First-principles data

* Sn₃PbF₁₂ (P4/mmm): PET-MAD-S 1.6 (machine-learned potential) (remark: doubtful: the cell and its end members may not have kept one structure) mixing energy relative to SnF₃ and PbF₃ in the Fm3̄m structure -30.35 meV per atom